Q: What does HSE06 give for Ni2O6Sr (P-31m) (on the lattice of SrPt2O6)?
A: The net magnetic moment μ is 0.22 μB/atom.

Task: estimate the LDA result for Pt2S4Te2V (C2/m).
Answer: net magnetic moment μ 0.14 μB/atom

Q: What does PBEsol give for IrNi5 (P-62m) (at 4 GPa)?
A: The net magnetic moment μ is 0.63 μB/atom.

Task: estimate the r²SCAN result for GaNi6Si (P4/mmm).
Answer: net magnetic moment μ 0.15 μB/atom

Q: What does mBEEF give for Fe3Pd (Immm)?
A: The net magnetic moment μ is 2.23 μB/atom.

Task: estimate the PBEsol result for CrMo4Ni (P3m1).
Answer: net magnetic moment μ 0.03 μB/atom

Q: What does HSE12s give for rutile O2V (P4_2/mnm) (+2.25% shear strain between [110] and [001])?
A: The net magnetic moment μ is 0.33 μB/atom.

Q: What does PBEsol give for Ge3Mn5 (I4/mcm)?
A: The net magnetic moment μ is 1.24 μB/atom.
Measurements on Ge3Mn5 (hexagonal Mn5Si3 (D8_8) type, P63/mcm) find a saturation moment per atom of 1.56 μB (earlier measurement).

Q: What does PBEsol give for Co3CuRu3 (R3m)?
A: The net magnetic moment μ is 0.49 μB/atom.

Task: estimate the revTPSS result for CrPt4 (I4/m) (remark: not the ground state).
Answer: net magnetic moment μ 0.52 μB/atom

Task: estimate the r²SCAN result for Mn4CoNi3 (Fmm2).
Answer: net magnetic moment μ 0.00 μB/atom

Q: What does rVV10 give for C4H12Br4FeAs (F-43m) (at 2 GPa)?
A: The net magnetic moment μ is 0.23 μB/atom.

Q: What does r2SCAN+D3(BJ) give for ordered Hf0.5Zr0.5VSe4 (P2/m) (at 2 GPa)?
A: The net magnetic moment μ is 0.19 μB/atom.

Task: estimate the MS2 result for NbCo3Ni2 (P4/mmm).
Answer: net magnetic moment μ 0.97 μB/atom

Task: estimate the PBEsol result for FeCu12In3 (P4/mmm).
Answer: net magnetic moment μ 0.15 μB/atom

Task: estimate the r²SCAN result for Ba2Fe2O5 (P4/mmm) (spins 90° spiral).
Answer: net magnetic moment μ 0.00 μB/atom